DFT results

Task: estimate the r2SCAN+rVV10 result for monoclinic C7H9N [C2/c, No. 15].
Answer: energy spacing of the two uppermost valence bands 0.01 eV

Q: What does HSE06 hybrid DFT give for Na2CdUS4 [P2/m]?
A: The calculated Eg^dir is 2.65 eV.